{"compound": "amorphous InGaZnO4", "system": "In atom (bonded to 6 O; 2.44 Å from the defect) at interstitial H (charge +1; as a hydroxyl; nearest metals In at 2.4 Å, Zn at 2.5 Å, Zn at 2.6 Å, In at 2.6 Å and Ga at 2.7 Å)", "method": "r²SCAN", "remark": "not checked against measurements; a learned potential made the glass; without the cell's charged background, about 0.2 eV higher per unit of positive charge; with the core hole its sign may differ", "initial-state In 1s binding energy relative to the average for indium in the defect-free film [eV]": -0.07, "initial-state ΔBE(In 1s) vs. the same atom without the defect [eV]": 0.23}
{"compound": "aqueous [MoF(OH)(H2O)4]⁺", "system": "octahedral, quartet", "method": "B3LYP-D4/C-PCM with no outer waters", "bond distance between Mo and F [angstrom]": 1.997, "r(Mo-OH) [angstrom]": 2.013, "shortest Mo–O(aqua) bond length [angstrom]": 2.175, "maximum Mo–O(water) bond length [angstrom]": 2.234}